Formula, Symmetry, System, Functional, Remark, Result
triclinic Zr3CN2, P-1, "neutral missing Zr atom (v_Zr) (next to 2 C and 4 N), 24-atom supercell", DFT (r2SCAN), -, density of states within about 0.4 eV of the Fermi level 0.190 states/eV per atom
trigonal In2GaAs3, P3m1, "Cd substituting for In (Cd_In) (site 1 of 2), 1 in every 8 substituted", PET-OMat-S (machine-learned potential), -, substitution energy 0.61 eV
PbS2, I4/mcm, "(100) surface, 6.1 Å film", PET-MAD-S 1.6 (machine-learned potential), -, surface energy 0.37 J/m2
orthorhombic Cs2Rb2Cl3Br, Pmm2, "Te substituting for Cl (Te_Cl) (next to 4 Br, 2 Cl, 4 Cs and 4 Rb), 8.33% Te doping, +0.8% biaxial strain in the (100) plane ({110} in the parent tetragonal cell)", HSE06@PBE, -, theoretical widest gap near the Fermi level 2.880 eV; theoretical gap between filled and empty levels 1.079 eV; net spin moment of the cell 1 μB; largest spin moment on one atom 0.332 μB
Ag3ClF2, I4/mmm, -, DFT (PBEsol), -, highest zone-centre vibration of the computed cell 306.0 cm⁻¹
rhombohedral ordered GaTe0.5Se0.5, R3m, "2D sheet, 2 layers thick", r2SCAN+D3(BJ), doubtful, ionization energy 5.04 eV
rhombohedral BiSbSe2Te, R3m, -, PET-OMat-S+D3(BJ) (machine-learned potential), -, shear modulus (Hill average) 16.68 GPa; Young's modulus (Hill average) 42.44 GPa; elastic constant C11 65.16 GPa; elastic constant C12 20.27 GPa; elastic constant C13 22.57 GPa; elastic constant C33 32.75 GPa
trigonal CuGaSSe, P3m1, -, PET-MAD-S 1.6 (machine-learned potential), -, bulk modulus 69 GPa
Li2SrGeS4, I-42m, "Ga substituting for Ge, under +0.8% of biaxial strain in the (001) plane, 1 in 4", DFT (PBE), doubtful: it includes the strain energy of another functional's geometry, substitution energy 0.64 eV
ScBiSb2Te6, -, "Pb substituting for Sb (site 1 of 2) in a sheet, 1 in 4", WC, doubtful, work function 4.98 eV
CrBr3, -, sheet, hybrid DFT (HSE06), -, ionization energy 7.62 eV
trigonal ordered CuTe0.5Se0.5, P3m1, "Cl substituting for Se (Cl_Se) (site 3 of 3), x_Cl = 11.1%", DFT (PBEsol), -, density of states within about 0.4 eV of the Fermi level 0.385 states/eV per atom
HfGeSi4N8, Pm, -, DFT (PBE), doubtful, hole mass (harmonic mean over directions) 1.457 m_e
rhombohedral ordered Ge0.9Si0.1, R3m, "As substituting for Si (As_Si), 1 in every 4 substituted", DFT (r2SCAN), -, theoretical gap between filled and empty levels 0.000 eV
CuPt-ordered In0.5Al0.5P, -, "neutral missing P atom (v_P) (next to 1 Al and 3 In), 28-atom cell, μi = μi(pure element)", revTPSS, doubtful: it includes the strain energy of another functional's geometry, defect formation energy 2.27 eV
O1-NiO2, P-3m1, "sheet, 4 layers", PBE+D3(BJ), -, mean distance to the nearest neighbour 1.880 Å; height between the outermost atoms 15.24 Å; mean spacing of the layers 4.449 Å